Calculated properties

| Crystal | Space group | Method | Result |
|---|---|---|---|
| double perovskite Ba2ScTaO6 | Fm-3m | r²SCAN | mean Bader atomic volume of barium 21.6 Å^3; mean Bader atomic volume of scandium 8.3 Å^3; mean Bader atomic volume of tantalum 8.9 Å^3; mean Bader atomic volume of oxygen 13.2 Å^3 |
| LiPb2GaCl6 | R3 | r²SCAN+rVV10 | mean Bader atomic volume of lithium 3.8 Å^3; mean Bader atomic volume of lead 24.8 Å^3; mean Bader atomic volume of gallium 22.8 Å^3; mean Bader atomic volume of chlorine 33.0 Å^3 |
| Ti5AlTe2 | I4/mcm | r²SCAN | mean Bader atomic volume of titanium 13.0 Å^3; mean Bader atomic volume of aluminum 20.3 Å^3; mean Bader atomic volume of tellurium 28.2 Å^3 |
| tetragonal SrRh2SiAs | I4mm | r²SCAN | mean Bader atomic volume of strontium 17.4 Å^3; mean Bader atomic volume of rhodium 19.4 Å^3; mean Bader atomic volume of silicon 15.2 Å^3; mean Bader atomic volume of arsenic 21.1 Å^3 |
| YPd8 | I4/mmm | r²SCAN | mean Bader atomic volume of yttrium 12.7 Å^3; mean Bader atomic volume of palladium 16.3 Å^3 |
| triclinic C15H8O4 | P-1 | r²SCAN+rVV10 | mean Bader atomic volume of carbon 9.4 Å^3; mean Bader atomic volume of hydrogen 5.6 Å^3; mean Bader atomic volume of oxygen 17.2 Å^3 |
| K5AtO6 | C2/m | r²SCAN | mean Bader atomic volume of potassium 20.2 Å^3; mean Bader atomic volume of astatine 11.8 Å^3; mean Bader atomic volume of oxygen 17.1 Å^3 |
| cubic Pr4Bi3 | I-43d | r²SCAN+rVV10 | mean Bader atomic volume of praseodymium 25.1 Å^3; mean Bader atomic volume of bismuth 43.0 Å^3 |
| orthorhombic NbFe2B4 | Immm | r²SCAN | mean Bader atomic volume of niobium 10.6 Å^3; mean Bader atomic volume of iron 9.4 Å^3; mean Bader atomic volume of boron 7.8 Å^3 |
| tetragonal CrNi2Ir | P4/mmm | r²SCAN | mean Bader atomic volume of chromium 9.3 Å^3; mean Bader atomic volume of nickel 10.8 Å^3; mean Bader atomic volume of iridium 17.1 Å^3 |
| tetragonal SrCaLa2Co | P4/mmm | r²SCAN | mean Bader atomic volume of strontium 33.1 Å^3; mean Bader atomic volume of calcium 19.8 Å^3; mean Bader atomic volume of lanthanum 41.9 Å^3; mean Bader atomic volume of cobalt 37.0 Å^3 |
| Y5Si3C | P63/mcm | r²SCAN | mean Bader atomic volume of yttrium 16.1 Å^3; mean Bader atomic volume of silicon 33.8 Å^3; mean Bader atomic volume of carbon 18.2 Å^3 |